{"compound": "Ni", "space_group": "#225", "system": "free-standing (110) slab, 1.1 nm thick,, 9 atomic layers", "method": "RPBE on rescaled PBEsol geometries", "largest atomic moment, m_max [μ_B]": 0.78, "algebraically smallest magnetic moment on any atom (largest moment defined as positive) [μ_B]": 0.65, "net magnetic moment per 9-atom cell (sum of atomic moments) [μ_B]": 6.27}
{"compound": "TiB2", "space_group": "#191", "system": "brittle cleavage parallel to the (10-10) crystallographic plane, AlB2-type structure, cut between atomic planes 0.87 Å apart, with B outermost on one side and Ti on the other", "method": "r2SCAN meta-GGA", "remark": "r2SCAN probably overstates the clean faces' magnetism", "maximum atomic moment m_max in the large-separation limit of rigid cleavage [μ_B]": 0.36}
{"compound": "Mo", "space_group": "#229", "system": "(100) cleavage through a layer of substitutional Mg on Mo sites, 2.52 Mg per nm² or 1 per 4 primitive cells of the plane, neutral cell, cut between atomic planes 1.58 Å apart", "method": "r2SCAN meta-GGA", "remark": "r2SCAN probably overstates the clean faces' magnetism", "maximum local magnetic moment at a rigid opening of 2.2 Å [μ_B]": 1.00, "maximum atomic moment m_max in the large-separation limit of rigid cleavage [μ_B]": 1.11}
{"compound": "Cu", "space_group": "#225", "system": "(100) cleavage through a layer of substitutional Cr on Cu sites, 3.92 Cr per nm² or 1 per 4 primitive cells of the plane, neutral cell, cut between atomic planes 1.79 Å apart", "method": "r2SCAN meta-GGA", "maximum local magnetic moment at a rigid opening of 2.2 Å [μ_B]": 3.48, "maximum atomic moment m_max in the large-separation limit of rigid cleavage [μ_B]": 3.49}